Simulation summary

InS₃YZn (space group Cmcm, No. 63), Al(Zn), 1 in every 6 substituted by vdW-DF3-opt2 → theoretical largest eigenvalue gap in the neighborhood of the Fermi level 1.804 eV, theoretical energy separation between the highest filled and lowest empty states 0.000 eV
La2AgP2O (space group C2/m), (110) surface, 8.0 Å film by r2SCAN → γ_surf 1.1 J/m2
Hf₃Zn₂ (space group P4/mmm, No. 123), (101) surface, 9.5 Å thin film by optPBE-vdW → DOS near E_F (about ±0.2 eV) 0.907 states/eV per atom
Hf₄Ru₅Zn (space group P4/mmm, No. 123) by r2SCAN → cell parameter a 3.216 Å, lattice parameter c 15.63 Å
ordered Zr₂.₅Ti₀.₅Ir (space group P4̄m2, No. 115) by PBEsol → DOS near E_F (about ±0.4 eV) 1.194 states/eV per atom, frequency of the highest optical mode at Γ in the computed cell 273.7 cm⁻¹
Ca₃Pd₄Sn₂ (space group C2/m, No. 12) by HSE06 → theoretical energy gap 0.0 eV
Sc8In2AlGa (space group Imm2) by LDA → DOS near E_F (about ±0.4 eV) 1.197 states/eV per atom
CuMoO₄ (space group Cmcm, No. 63), (110) surface, 9.6 Å thin film by MGGAC → CBM depth below vacuum 5.3 eV
Co₃FeGa₂ (space group P4/mmm, No. 123) by HSE06 → DOS near E_F (about ±0.4 eV) 0.269 states/eV per atom, DOS spin polarization near E_F -7.45 %, largest on-site spin moment 3.239 μB
MoPt₂Se₈V (space group P2, No. 3), isolated sheet, 1-layer by HSE06 (remark: doubtful: this k-mesh is coarse for a metal) → CBM depth below vacuum 5.2 eV
Al₇Ti₃ (space group P1̄, No. 2) by HSEsol → DOS near E_F (about ±0.4 eV) 0.342 states/eV per atom
Cr₃Mo₄ (space group I4/mmm, No. 139) by PBEsol → V/N 14 Å³ per atom
La2Rh3AuSb4 (space group P-4m2), neutral Rh-on-Sb antisite (site 3 of 3), 30-atom cell by r2SCAN → DOS near E_F (about ±0.4 eV) 0.562 states/eV per atom
GaGe₂Sb (space group I4̄2d, No. 122), neutral v(Sb), pure-element reservoirs, 32-atom supercell by r2SCAN+D3(BJ) (remark: doubtful: it includes the strain energy of another functional's geometry) → formation energy 3.1 eV
CrW₈ (space group I4/mmm, No. 139), (100) surface, 9.4 Å thin film by PET-OMat-S (machine-learned potential) → γ_surf 3.7 J/m2
Pd₂SrZn (space group C2/m, No. 12), neutral v(Zn) (site 2 of 2), 36-atom supercell by r2SCAN → average nearest-neighbor outward relaxation at the defect site -0.003 Å, largest displacement of a host atom 0.247 Å
CsGaSe₂ (space group C2/c, No. 15), In(Ga), 1 in every 8 substituted by r2SCAN+SOC (remark: doubtful: it includes the strain energy of another functional's geometry) → substitutional energy 0.2 eV
AlAs₂Ti₆ (space group P6̄2m, No. 189) by MACE-MPA-0 (machine-learned potential) → bulk modulus 165 GPa
rock-salt HfC (space group Fm-3m), Al substituting for Hf, 1 in 16 by HSE06 → DOS near E_F (about ±0.4 eV) 0.143 states/eV per atom
F₆Li₂Pb (space group P3̄1m, No. 162), (112̄0) surface, 10.1 Å thin film by HISS → theoretical direct band gap 3.082 eV
Sc2Mn3Al (space group R-3m), neutral Al vacancy, 24-atom cell by r2SCAN → DOS near E_F (about ±0.4 eV) 0.890 states/eV per atom
As₂BaGe (space group I4̄2d, No. 122), (110) surface, 15.8 Å thin film by HSE06 → ionization potential (IP) 4.0 eV
Al₃CuFe₂ (space group P4/mmm, No. 123) by PBEsol → DOS near E_F (about ±0.4 eV) 0.869 states/eV per atom, DOS spin polarization near E_F -10.15 %, largest on-site spin moment 0.124 μB
Pb₂SSe₃Sn₂ (space group P4mm, No. 99), (110) surface, 11.9 Å thin film by PBEsol → mean NN distance 2.756 Å, vertical distance between the film's topmost and bottommost nuclei 8.948 Å, minimum nearest-neighbour distance 2.704 Å
CrMo₄V₈ (space group C2/m, No. 12), (110) surface, 7.6 Å thin film by r2SCAN+rVV10 → DOS near E_F (about ±0.2 eV) 1.120 states/eV per atom
GeSe2 (space group I-42d), Nb substituting for Ge, 1 in 10 by r2SCAN → net spin magnetic moment per cell 1 μB, largest on-site spin moment 0.577 μB
ordered Cs₀.₂₅Rb₀.₇₅Se₃ (space group P1, No. 1) by r2SCAN → theoretical energy gap 1.1 eV
CuHfSc₂ (space group P4/mmm, No. 123), (110) surface, 8.9 Å thin film by HSEsol+SOC → work function φ 3.2 eV
Pb5SnS4Se2 (space group P-3m1), (10-10) surface, 10.9 Å film by MS2 → CBM depth below vacuum 4.0 eV
CoTa₂ (space group I4/mcm, No. 140), Sn(Co), 1 in every 8 substituted by LDA (remark: doubtful: it includes the strain energy of another functional's geometry) → substitutional energy 1.9 eV
Bi₂Ca₂O₇ (space group Imma, No. 74), Ti(Bi) (site 2 of 2), 1 in every 8 substituted by r2SCAN → cell parameter a 7.579 Å, b 10.59 Å, lattice parameter c 7.612 Å, mean distance between the dopant and its 6 nearest neighbours 1.941 Å, change in cell volume per atom -1.794 %
Mg₆SSe₂Te₃ (space group C2/m, No. 12) by PBEsol → V/N 23 Å³ per atom